Na2LaO6I (space group R-3), +2% biaxial strain in the (11-20) plane, other dimensions held by DFT (r2SCAN) -> ΔE vs. the undeformed cell 7.321 meV atom⁻¹, direction-averaged in-plane stress σ$_{ip}$ (positive for tension) 4.032 GPa
InAl$_{4}$PAs$_{4}$ (space group R3m) by GFN1-xTB (tight binding) (remark: without LO-TO splitting) -> ω$_{max}$(Γ) 426 cm^-1
fluorite-type LuH2 (space group Fm-3m) by hybrid DFT (HSE06) -> density of states N(E) averaged over approximately E$_{F}$ ± 0.2 eV 0.161 states/eV per atom, mean Fermi speed 8.727 10⁵ m/s
NiZnTe (space group F-43m) by MACE-MPA-0 (machine-learned potential) -> ΔE$_{f}$ -0.19 eV atom⁻¹
V$_{4}$CN (space group P$\bar{3}$m1) by r2SCAN+SOC -> density of states N(E) averaged over approximately E$_{F}$ ± 0.2 eV 0.552 states/eV per atom
MgAg$_{2}$SnS$_{4}$ (space group I$\bar{4}$2m) by DFT (PBEsol) -> atomic volume 23.2 A^3/atom
ZrVNb$_{2}$N$_{4}$ (space group P3m1), on the lattice of ZrTaNb2N4 by TPSS -> density of states N(E) averaged over approximately E$_{F}$ ± 0.2 eV 0.285 states/eV per atom
MgZn3Se2Te2 (space group P3m1), at 8 GPa by hybrid DFT (HSE06) -> atomic volume 23.9 A^3/atom
Sn$_{8}$PbGe (space group P4/m) by DFT (PBEsol) -> Γ-point frequency of the computational cell's topmost phonon branch 111.3 cm^-1
Ag$_{2}$ZrF$_{6}$ (space group P$\bar{3}$1m) by B1WC -> calculated E$_{gap}$ 4.13 eV
BaSb$_{2}$O$_{6}$ (space group P4/mmm), +2% biaxial strain in the (001) plane by DFT (r2SCAN) -> strain perpendicular to the (001) plane -1.115 %
Li$_{2}$BaSnO$_{4}$ (space group I$\bar{4}$2m) by DFT (r2SCAN) -> one-third of the trace of the high-frequency dielectric tensor 3.455, direction-averaged n(0) 1.859, linear birefringence (e-ray index minus o-ray index) 0.037
MgGa2Te4 (space group I-4) by SevenNet-0 (machine-learned potential) -> Hill shear modulus 10.22 GPa, VRH Young's modulus 26.53 GPa, elastic constant C$_{11}$ 28.31 GPa, elastic constant C$_{12}$ 16.73 GPa, elastic constant C$_{13}$ 18.56 GPa, elastic constant C$_{33}$ 33.68 GPa
CaHOAt (space group C2/m) by HSE03 -> hole effective mass m$_{h}$* harmonically averaged over directions 0.674 m₀, Hill shear modulus 8.17 GPa, VRH Young's modulus 21.66 GPa, Poisson's ratio (Voigt–Reuss–Hill average) 0.326, polycrystalline longitudinal sound velocity 2.555 km s⁻¹, speed of sound (shear waves, polycrystal) 1.298 km s⁻¹
PtPd$_{2}$ (space group Cmcm) by DFT (PBEsol) (remark: without LO-TO splitting) -> ω$_{max}$(Γ) 223 cm^-1
CaZrO3 (space group R-3) by PBEsol+U -> average electron effective mass 1.77 m₀
Al2In2PAsSb2 (space group Cm), -1% uniaxial strain along [100] by MACE-MPA-0 (machine-learned potential) (remark: without LO-TO splitting) -> ω$_{max}$(Γ) 339 cm^-1
LiTiNO (space group P$\bar{6}$m2), on the lattice of LiZrNO by DD-RSH-CAM -> calculated minimum direct band gap 1.749 eV
Nb$_{2}$CSb MAX phase by DFT (PBEsol) -> atomic volume 15.5 A^3/atom
Nb$_{6}$C$_{2}$ON$_{3}$ (space group Cm) by r2SCAN+SOC -> atomic volume 11.7 A^3/atom
theta-Al$_{2}$Cu by optB86b-vdW -> calculated E$_{gap}$ 0.00 eV; vs measured: band gap = 0 eV (Al2Cu type, a metal, no gap)
Ca2MgNAs (space group P4/mmm), on the lattice of Ca2MgNSb by SevenNet-0 (machine-learned potential) (remark: without LO-TO splitting) -> ω$_{max}$(Γ) 398 cm^-1
B19 MoPt by EAM (force field) -> atomic volume 16.0 A^3/atom
HfAgInSn (space group Pmmm) by DFT (PBEsol) -> atomic volume 20.2 A^3/atom
Pt$_{2}$MgGa (space group P4/mmm), on the lattice of Pt2AgGa by TM -> density of states N(E) averaged over approximately E$_{F}$ ± 0.2 eV 0.245 states/eV per atom, mean Fermi speed 8.803 10⁵ m/s
La$_{2}$P (space group Pnnm) by DFT (PBEsol) -> ΔE$_{f}$ -0.94 eV atom⁻¹
Sr$_{4}$SbAs$_{3}$H$_{4}$ (space group Cm) by hybrid DFT (HSE06) -> average electron effective mass 0.44 m₀
Au2ZnGeTe2Se2 (space group P1) by DFT (r2SCAN) -> min. optical phonon freq. at Γ (imag. as negative) 34.08 cm^-1
Ba$_{2}$Sb$_{2}$O$_{7}$ (space group Imma) by DFT (PBEsol) -> min. optical phonon freq. at Γ (imag. as negative) 40.65 cm^-1
Cd$_{4}$MgS$_{4}$Te (space group I$\bar{4}$m2) by DFT (r2SCAN) -> atomic volume 26.6 A^3/atom
TiWCAs (space group P6$_{3}$mc) by DFT (LDA) -> ΔE$_{f}$ -0.59 eV atom⁻¹
LaNi$_{2}$PN (space group Cmcm) by PBEsol+DMFT -> max. long-lived d moment (PM state) 0.108 Bohr magnetons, largest instantaneous d-electron local moment 1.061 Bohr magnetons, ratio of the quasiparticle effective mass to the band mass 1.373